When CsSnVO4 (cesium tin vanadium oxide) (P3m1, no. 156) (gap: G0W0) is calculated with the Bethe-Salpeter equation (on r2SCAN's bands, from G0W0's gap), the calculated photon energy of the first bright exciton (counted from G0W0's gap) is 4.15 eV.
We ran r2SCAN+rVV10 on K2SnGeH6 (P21/m) and found that its formation energy is -0.16 eV/atom.
When LuAgTe2 (lutetium silver telluride) (P3m1, no. 156) (temperature: 300, bands: hse06, carriers: electrons, doping: 19) is calculated with strained cells' stresses (r2SCAN+rVV10), the longitudinal modulus, as AMSET was given it is 69 GPa.
When BaPbTi2O6 (barium lead titanium oxide) (I4mm, no. 107) (spin-unpolarized) is calculated with r2SCAN, the volume is 13.0 Å³/atom.